DFT results

We ran DFT (PBEsol) on tetragonal ordered CdSe0.125Te0.875 (#111) and found that its Debye temperature ΘD from the average sound velocity is 162.7 K.
We ran PET-MAD-S 1.6 (machine-learned potential) on tetragonal As2CaIr2 (#139) and found that its volume per atom is 18.9 Å³/atom.
We ran r2SCAN meta-GGA on orthorhombic Au2BrCs3 (#71) (at 3 GPa) and found that its wavenumber of the lowest-lying optical phonon at the Brillouin zone centre (negative if imaginary) is 14.66 cm^-1.
When rhombohedral ordered Mg0.2Cd0.8Se0.4Te0.6 (#160) is calculated with r2SCAN meta-GGA (remark: without LO-TO splitting), the highest-frequency Γ mode without LO–TO splitting is 273 cm^-1.
When rhombohedral ordered Mg0.2Cd0.4Zn0.4O (#160) is calculated with HISS, the Debye temperature ΘD from the average sound velocity is 352.7 K.
We ran PBEsol+D3(BJ) on hexagonal AlAuS2 (#194) and found that its static dielectric constant ε0 is 10.7.
We ran PET-MAD-S 1.6 (machine-learned potential) on orthorhombic AlAsGa3N2Sb (#25) (remark: doubtful: the cell and its end members may not have kept one structure) and found that its energy of mixing ΔE_mix (reference states: Al4N2AsSb and Ga4N2AsSb, both in space group Pmm2) is 16.62 meV per atom.
We ran r2SCAN meta-GGA on tetragonal BLaNiRh2 (#123) and found that its bulk resistivity at room temperature is 17.2 μΩ-cm.